## isolated system of one neutral yttrium atom and one neutral cadmium atom, lowest-energy spin-unrestricted solution found
scalar-relativistic CCSD(T) results
remark: unlike r2SCAN's
net number of unpaired electrons at 0.6 Å: 3
net number of unpaired electrons at 0.8 Å: 1
net number of unpaired electrons at 0.9 Å: 1
net number of unpaired electrons at 1 Å: 1
net number of unpaired electrons at 2.6 Å: 1

## clean (111) surface of platinum, MoO2Cl2 adsorbed on a full inhibitor layer of butanethiol (bound by BuSH → C4H9S* + ½ H2; 5.4 per nm²), less one molecule per cell,, 1.67 nm² supercell
r²SCAN+rVV10 results
remark: not checked against measurements; it binds more strongly between the inhibitors; the adsorbed precursor is ionized, so this holds only at about one per cell
E<sub>ads</sub> of the molecule (negative = bound): -1.08 eV